CaZnMg2O4 (space group Pmm2, No. 25)
functional: PET-MAD-S 1.6+D3(BJ) (machine-learned potential)
energy relative to the composition-weighted average of CaMgO2 and ZnMgO2 in their Pmmn forms: 28.65 meV/atom